Calculated properties

| formula | symmetry | functional | result | experiment |
|---|---|---|---|---|
| Ba7Hf4O15 | I4/mmm | r2SCAN+rVV10 | density 7.54 g/cm³; energy above competing phases 21 meV/atom; cohesive energy 6.79 eV/atom | - |
| germanium arsenide | C2/c | r²SCAN | density 4.57 g/cm³; energy above competing phases 6 meV/atom; cohesive energy 3.43 eV/atom | GeAs (tetragonal high-pressure phase (distorted NaCl), quenched, I4mm): density = 6.1 g/cm³ (X-ray density) |
| MgAl4SiAs6 | I-42d | r²SCAN | density 3.67 g/cm³; energy above competing phases 20 meV/atom; cohesive energy 3.70 eV/atom | - |
| Li3Se4V | I-42m | r2SCAN+rVV10 | density 3.43 g/cm³; energy above competing phases 74 meV/atom; cohesive energy 3.63 eV/atom | - |
| BeSe | Pmmn | r²SCAN | density 4.15 g/cm³; energy above competing phases 41 meV/atom; cohesive energy 4.06 eV/atom | BeSe (F-43m): cohesive energy = 725 kJ/mol (heats of formation); BeSe (sphalerite, F-43m): density = 4.315 g/cm³ |
| Li3Ag4Cd6In7S20 | I-4 | r2SCAN+rVV10 | density 4.45 g/cm³; cohesive energy 3.41 eV/atom | - |
| Al3Be2Cu5Y2 | C2/m | r²SCAN | density 5.55 g/cm³; energy above competing phases 11 meV/atom; cohesive energy 4.22 eV/atom; states at Fermi level 0.38 per eV per atom | - |
| Mo3Nb2Te10 | C2/m | r2SCAN+D4 | density 7.37 g/cm³; energy above competing phases 31 meV/atom; states at Fermi level 0.31 per eV per atom | - |
| B3Ba5N6 | Im-3m | r2SCAN+rVV10 | density 5.00 g/cm³; cohesive energy 5.36 eV/atom; states at Fermi level 0.616 per eV per atom | - |
| MnIn2I4 | I-42m | r2SCAN+U+rVV10 | density 4.65 g/cm³; energy above competing phases 143 meV/atom | - |
| manganese(II) oxide | P63/mmc | r2SCAN+U | density 4.64 g/cm³ | MnO (Fm-3m): density = 5.44 g/cm³ (given as specific gravity) |
| B3CCo4W4 | Pm | r²SCAN | density 14.08 g/cm³; energy above competing phases 101 meV/atom; cohesive energy 6.62 eV/atom; states at Fermi level 0.50 per eV per atom | - |
| AlHf4N3 | P-6m2 | r²SCAN | density 11.86 g/cm³; cohesive energy 6.91 eV/atom; states at Fermi level 0.134 per eV per atom | - |
| Hf2N3Y | P-3m1 | PBEsol | density 11.07 g/cm³; energy above competing phases 10 meV/atom; states at Fermi level 0.25 per eV per atom | - |
| Y2Pt2O7 | Fd-3m | r²SCAN | density 8.54 g/cm³; energy above competing phases -120 meV/atom; cohesive energy 5.82 eV/atom | - |
| AgMnPd14S16 | C2 | r²SCAN | density 6.33 g/cm³; cohesive energy 3.92 eV/atom; states at Fermi level 0.172 per eV per atom | - |
| Cs3S4V | Pnma | r²SCAN | density 3.44 g/cm³; energy above competing phases -112 meV/atom; cohesive energy 3.76 eV/atom | - |
| Mg4NbO48P15V4 | P1 | r2SCAN+U | density 3.06 g/cm³; energy above competing phases 40 meV/atom | - |
| delafossite copper aluminum oxide | R-3m | r²SCAN | density 5.15 g/cm³; energy above competing phases -28 meV/atom; cohesive energy 5.58 eV/atom | density = 5.104 g/cm³ (rhombohedral, X-ray) |
| Al8Bi4Ir3Pd9 | P-42m | r²SCAN | density 10.36 g/cm³; cohesive energy 4.71 eV/atom; states at Fermi level 0.319 per eV per atom | - |
| CdO2Rb2 | P-62m | r²SCAN | density 4.30 g/cm³; energy above competing phases 245 meV/atom; cohesive energy 2.65 eV/atom | - |
| Ge3Na3O14Si2Ta | P321 | r²SCAN | density 4.33 g/cm³; energy above competing phases 43 meV/atom; cohesive energy 5.51 eV/atom | - |
| AgBa4Mo5O20 | I41/a | r2SCAN+U | density 5.06 g/cm³; energy above competing phases 40 meV/atom | - |
| LiSe2Si | P-1 | r²SCAN | density 3.53 g/cm³; energy above competing phases -6 meV/atom; cohesive energy 3.69 eV/atom | - |
| SSeSiZr2 | P4/nmm | r²SCAN | density 5.61 g/cm³; energy above competing phases 34 meV/atom; cohesive energy 5.73 eV/atom; states at Fermi level 0.41 per eV per atom | - |
| AgMo3O10 | P2/c | r2SCAN+U | density 4.84 g/cm³; energy above competing phases 36 meV/atom | - |
| Li4Ba3Si2N6 | C2/m | r2SCAN+rVV10 | density 4.84 g/cm³; energy above competing phases 14 meV/atom; cohesive energy 4.46 eV/atom | - |
| FeGa3Pt4 | R3 | r²SCAN | density 14.67 g/cm³; energy above competing phases 63 meV/atom; cohesive energy 5.04 eV/atom; states at Fermi level 0.20 per eV per atom | - |
| C12F9Hf8Zr8 | P-3m1 | PBEsol | density 8.75 g/cm³; energy above competing phases 27 meV/atom; states at Fermi level 0.13 per eV per atom | - |
| Co4CrFeSi2 | P4/mmm | r²SCAN | density 7.59 g/cm³; energy above competing phases -7 meV/atom; cohesive energy 4.92 eV/atom; states at Fermi level 0.33 per eV per atom | - |
| Sr5Ir4As4Br2F4 | I4/mmm | r2SCAN+rVV10 | density 7.82 g/cm³; energy above competing phases -5 meV/atom; cohesive energy 5.23 eV/atom; states at Fermi level 0.22 per eV per atom | - |
| SrCa(O2)(OH)2 | P2/m | r²SCAN | density 3.17 g/cm³; energy above competing phases 27 meV/atom; cohesive energy 4.51 eV/atom | - |